Calculated properties

| compound | system | theory | remark | stiffness coefficient C44 [GPa] | stiffness coefficient C55 [GPa] | stiffness coefficient C66 [GPa] |
|---|---|---|---|---|---|---|
| polar orthorhombic (Pca21) HfO₂ with Gd on 6.25% of the cation sites and compensating vacancies on 1.56% of the O sites | (001) film at +1% biaxial strain, one quasi-random Hf30Gd2O63 cell, single domain, axis 1 the long one and 3 along the polarization as counted from fluorite | PBEsol | not checked against measurements | 83 | 72 | 108 |